First-principles data

* SrO2 (#139): r2SCAN+rVV10 density 4.83 g/cm³, energy above competing phases -114 meV/atom, cohesive energy 4.71 eV/atom; vs experiment: density 4.78 g/cm³ (tetragonal, 298 K)
* CaCuTeF (#129): r2SCAN+rVV10 density 5.62 g/cm³, energy above competing phases 42 meV/atom, cohesive energy 4.51 eV/atom
* Rb2GeIBr3 (#8): r²SCAN density 3.70 g/cm³, energy above competing phases 13 meV/atom, cohesive energy 2.86 eV/atom
* KI3Br2 (#11): r²SCAN density 3.55 g/cm³, energy above competing phases 19 meV/atom, cohesive energy 1.91 eV/atom
* Cu4TiTe4 (#215): r2SCAN+rVV10 density 6.40 g/cm³, energy above competing phases 30 meV/atom, cohesive energy 3.81 eV/atom
* Ru3GaSiP (P212121): r²SCAN density 8.86 g/cm³, energy above competing phases 53 meV/atom, cohesive energy 5.48 eV/atom
* ZrCo2Ge2 (#139): r²SCAN density 8.13 g/cm³, energy above competing phases 44 meV/atom, cohesive energy 5.00 eV/atom, states at Fermi level 0.45 per eV per atom
* LiSc2Ir (#123): GGA-PBEsol density 6.35 g/cm³, states at Fermi level 0.81 per eV per atom
* NaZr3TiN5 (C2/m): r²SCAN density 5.97 g/cm³, cohesive energy 6.39 eV/atom, states at Fermi level 0.218 per eV per atom
* SnSO4 (Pnma): r2SCAN+rVV10 density 4.31 g/cm³, energy above competing phases 54 meV/atom, cohesive energy 4.51 eV/atom; vs experiment: density 4.15 g/cm³ (experimental, not X-ray)
* RbNaZnTe2 (#12): r²SCAN density 3.77 g/cm³, energy above competing phases 48 meV/atom, cohesive energy 2.50 eV/atom
* TlPb2Nb3O10 (#12): r²SCAN density 7.71 g/cm³, energy above competing phases 8 meV/atom, cohesive energy 5.82 eV/atom
* Ag2BaSnSe4 (#23): r2SCAN+rVV10 density 5.89 g/cm³, energy above competing phases -26 meV/atom, cohesive energy 3.72 eV/atom; vs experiment: density 5.88 g/cm³ (orthorhombic, calculated from X-ray cell)
* LaPdGe (#44): r²SCAN density 7.95 g/cm³, energy above competing phases 16 meV/atom, cohesive energy 4.97 eV/atom, states at Fermi level 0.35 per eV per atom
* CaZrGeO5 (P-1): r²SCAN density 4.43 g/cm³, energy above competing phases 10 meV/atom, cohesive energy 6.21 eV/atom
* CsIn3SnAs2 (#44), spin-unpolarized: r²SCAN density 5.22 g/cm³, states at Fermi level 0.147 per eV per atom
* CsY3Zn4Se2 (#166): r²SCAN density 5.36 g/cm³, energy above competing phases 41 meV/atom, cohesive energy 3.44 eV/atom, states at Fermi level 0.41 per eV per atom
* K3As (#194): vdW-DF-cx density 2.17 g/cm³, energy above competing phases -73 meV/atom; vs experiment: density 2.14 g/cm³ (hexagonal, calculated density)
* LiSrGe2 (#62): r2SCAN+rVV10 density 4.36 g/cm³, cohesive energy 3.54 eV/atom, states at Fermi level 0.253 per eV per atom
* TlPbTe2F2 (P21/m): r2SCAN+rVV10 density 7.19 g/cm³, energy above competing phases 87 meV/atom, cohesive energy 3.34 eV/atom, states at Fermi level 0.13 per eV per atom
* SrCa2PN (#9): r²SCAN density 3.14 g/cm³, cohesive energy 3.98 eV/atom
* Hg(IO3)2 (P21): r2SCAN+rVV10 density 6.46 g/cm³, energy above competing phases 41 meV/atom, cohesive energy 2.66 eV/atom
* CoAuO2 (#194): r2SCAN+U density 10.88 g/cm³, energy above competing phases -37 meV/atom
* LiCa2RhN2 (Pmmm): r²SCAN density 3.72 g/cm³, energy above competing phases 22 meV/atom, cohesive energy 4.19 eV/atom, states at Fermi level 0.16 per eV per atom